DFT results

[DFT (PBE)] Na2O in Pnma: largest Na–ligand distance in the first coordination shell = 2.500 angstrom
[DFT (PBEsol)] CdNa in Pmmn, No. 59: largest Na–ligand distance in the first coordination shell = 3.466 angstrom
[DFT (PBE)] Hf₂LaNaO₆ in Amm2, No. 38, at 4 GPa: largest Na–ligand distance in the first coordination shell = 2.530 angstrom, volume change = -2.601 %
[DFT (PBEsol)] Na2LiNi3O6 in P-1, -3% biaxial strain in the (010) plane: largest Na–ligand distance in the first coordination shell = 2.320 angstrom, lattice strain perpendicular to the (010) planes = 2.664 %
[DFT (PBE)] natrite (CNa₂O₃), under biaxial strain of +2.4% in the (100) plane: largest Na–ligand distance in the first coordination shell = 2.792 angstrom, lattice strain perpendicular to the (100) planes = -1.458 %
[DFT (r2SCAN)] Na4CuPdF8 in P-1, -0.8% biaxial strain in the (100) plane: largest Na–ligand distance in the first coordination shell = 2.611 angstrom
[DFT (PBEsol)] neighborite (F₃MgNa), +1.5% uniaxial strain parallel to [100]: largest Na–ligand distance in the first coordination shell = 2.699 angstrom, avg. transverse strain εT = -0.419 %
[DFT (PBE)] NaFeO2 in C2/m, +0.8% biaxial strain in the (100) plane: largest Na–ligand distance in the first coordination shell = 2.422 angstrom, lattice strain perpendicular to the (100) planes = -0.547 %
[DFT (PBEsol)] MnNaO₂ in P2/c, No. 13, under biaxial strain of -1.6% in the (010) plane: largest Na–ligand distance in the first coordination shell = 2.370 angstrom, lattice strain perpendicular to the (010) planes = 0.938 %
[DFT (PBEsol)] FeNa₂O₃ in Cmc2₁, No. 36, under biaxial strain of +1% in the (001) plane: largest Na–ligand distance in the first coordination shell = 2.394 angstrom, lattice strain perpendicular to the (001) planes = -1.110 %
[DFT (r2SCAN)] NaZnF3 in Pnma, +1.5% biaxial strain in the (001) plane: largest Na–ligand distance in the first coordination shell = 2.767 angstrom, lattice strain perpendicular to the (001) planes = -1.398 %
[DFT (PBEsol)] AgLiNa₆S₄ in C2/m, No. 12, under biaxial strain of +2% in the (010) plane: largest Na–ligand distance in the first coordination shell = 3.516 angstrom, lattice strain perpendicular to the (010) planes = -1.829 %
[DFT (PBE)] Ag₂BrCl₃Na₂ in Pmm2, No. 25: largest Na–ligand distance in the first coordination shell = 2.991 angstrom
[DFT (PBEsol)] BiNa₃O₄ in Cmmm, No. 65, under biaxial strain of -1.6% in the (001) plane: largest Na–ligand distance in the first coordination shell = 2.598 angstrom, lattice strain perpendicular to the (001) planes = 0.631 %
[DFT (PBE)] NaO₆YZr₂ in Amm2, No. 38: largest Na–ligand distance in the first coordination shell = 2.411 angstrom